compound & symmetry & system & method & work function [eV] \\
\hline
cubic LaLuAg$_{2}$ & Fm-3m & (110) surface & r2SCAN & 3.06 \\